Simulation summary

- RbTi₂Br₆ (space group C2/m): DFT-HSE06 magnitude of the largest Ti magnetic moment within atomic spheres 1.24 μ_B
- KSrPuCl₆ (space group P-31c): r²SCAN+U magnetic moment at the Pu site 4.72 μ_B
- SrCoZnP (space group P4/nmm): r²SCAN+rVV10 Vzz at the P nucleus 0.07 ×10²¹ V/m², EFG asymmetry (P) 0.00
- Sc₃Ru₃Ge₂P (space group P-62m): DFT-r2SCAN Vzz at the P nucleus -0.74 ×10²¹ V/m², EFG asymmetry (P) 0.00
- La₂SnO₂S₃ (space group Pnma): DFT-r2SCAN conduction-band density-of-states effective mass 0.59 mₑ, effective density of states for electrons at T = 300 K 1.2e+19 cm⁻³, CB1–CB2 separation 0.11 eV, effective hole mass 1.3 mₑ, hole density-of-states effective mass 1.5 mₑ, effective density of states for holes at T = 300 K 4.8e+19 cm⁻³
- Nb₃SeI₃Br₄ (space group P3m1): r²SCAN+rVV10 E_f -1.0 eV/atom
- Pt3AgZn4 (space group Pmmm): DFT-r2SCAN ħω_p 7.10 eV, Fermi velocity vF (rms) 10.5 ×10⁵ m/s, bulk resistivity × electron mean free path 10.7 ×10⁻¹⁶ Ω m², ωp,min 5.93 eV, maximum plasma energy ħω_p 7.98 eV, electrical resistivity times electron mean free path (ρ·λ) for transport along the best axis 8.52 ×10⁻¹⁶ Ω m²
- TiRh₂Sn₂ (space group Pmmn): DFT-r2SCAN mean atoms-in-molecules (AIM) basin volume for Ti 10.6 Å3, mean atoms-in-molecules (AIM) basin volume for Rh 20.3 Å3, mean atoms-in-molecules (AIM) basin volume for Sn 20.4 Å3
- Zn2InGa9 (space group P6/mmm): DFT-r2SCAN Vzz at the Zn nucleus 3.73 ×10²¹ V/m², EFG asymmetry (Zn) 0.00, abs(CQ) for Zn 11.0 MHz, frequency of the uppermost Zn NQR line 3.30 MHz, Vzz at the In nucleus 2.41 ×10²¹ V/m², EFG asymmetry (In) 0.00
- LaNi5Sn2 (space group Immm): DFT-r2SCAN DOS at EF with SOC 0.86 per eV per atom
- ScPt₂Zn (space group I4/mmm): DFT-r2SCAN ρλ along the worst axis 30.5 ×10⁻¹⁶ Ω m²
- Ag₃Co(NH₃)₂(CN)₆ (space group C2/c): r²SCAN+rVV10 hole mass along the a-axis 2.2 mₑ, effective hole mass along the ab-plane normal 6.0 mₑ, effective mass of holes in the b direction 8.3 mₑ